Simulation summary

compound; symmetry; system; method; volume [Å³ per atom]
Cu1 Hf1 Ta2; P4/mmm, #123; -; DFT-HSE06; 17.6
Cd2HgMgSSe3; Pm; -; DFT-r2SCAN; 27.4
Li2InI3; P-4m2; at 4 GPa; PBEsol+D3(BJ); 27.4
Br2 Cl1 In1; P1, #1; -; r²SCAN+D3(BJ); 29.9
Pt5Cd; P4/mmm; -; DFT-HSE06; 15.7
Nb5 W1; Cmmm, #65; -; DFT-r2SCAN; 17.6
Ge2 Hg1 Ni1 Y1; I4̄m2, #119; -; DFT-HSE06; 18.5
Ag2 Cu1 Ta1 Te4; P4̄2m, #111; -; DFT-HSE06; 31.7